[DFT-r2SCAN] permingeatite (Cu3SbSe4), (100) face, 8.4 Å film: ⟨dNN⟩ = 2.388 Å, slab thickness between the outermost nuclei = 8.324 Å, separation of the closest pair of atoms = 2.311 Å
[DFT (LDA)] BaTa2O6 [Pbam], (100) surface, 12.2 Å film: electron affinity χ = 3.55 eV
[DFT-PBEsol] TaNbRu2 [P4/mmm], W substituting for Ta, under -0.8% of biaxial strain in the (001) plane, 25% W: D(E) averaged from about 0.4 eV below to about 0.4 eV above EF = 0.852 states/eV per atom
[HSEsol] Cu4Bi3SbS8 [Pm]: computed electronic band gap = 1.21 eV
[AM05] RbLaO2 (11-20) [R-3m, no. 166], 7.5 Å film: E_vac − E_VBM = 2.82 eV
[DFT-PBEsol] MoAg [P2_1/m, no. 11]: polycrystalline shear wave velocity = 2.517 km/s, Debye characteristic temperature from elastic data = 333.7 K
[DFT-r2SCAN] AuCu4Al5 (010) [Cm, no. 8], 6.2 Å film (remark: doubtful): D(E) averaged from about 0.2 eV below to about 0.2 eV above EF = 0.379 states/eV per atom
[PET-OMat-S+D3(BJ) (machine-learned potential)] InGa4As4P [I-4, no. 82]: polycrystalline shear wave velocity = 2.674 km/s, Debye characteristic temperature from elastic data = 309.6 K